DFT results

clean Σ5(310) Cu GB by PET-MAD (a learned potential, grain ang: 22, relaxed ang: 14) → grain boundary formation energy 0.947 J/m², excess volume per unit grain boundary area 0.290 Å
Mo Σ11(332) grain boundary by HSE06 (on a learned potential's structure, mesh ang: 26) → grain boundary formation energy 2.176 J/m²